Calculated properties

- N dopant at the O site of amorphous In-Zn-O with cation ratio In:Zn = 1:3, in place of an O atom that was bonded to two Zn (1.92, 2.15 Å) and two In (2.17, 2.43 Å): HISS (remark: a learned potential made the glass; not checked against measurements, and a related check on crystals missed; one site in one model; includes a lasting rearrangement of the glass) energy of reaction of ½N2 with the oxygen vacancy of charge 0 to give a filled site of charge -1 (Fermi level at the bottom of the conduction band, negative if energetically favourable) 0.24 eV, energy of reaction of ½N2 with the oxygen vacancy of charge +2 to give a filled site of charge -1 (Fermi level at the bottom of the conduction band, negative if energetically favourable) -0.19 eV
- amorphous Al2O3 with 7.2 OH per nm², reaction C2H3O2* + H* → AcOH at a full inhibitor layer of acetic acid (bound by AcOH + OH* → C2H3O2* + H2O; 5.4 per nm²), 1.11 nm² cell: r2SCAN+rVV10 (remark: this method missed its lab check on layers' densities and losses; one patch of a glass that a learned potential made; other bonds change too; the slab has a lower form) E_rxn, separated final state 1.82 eV, energy required to desorb the gaseous product 0.51 eV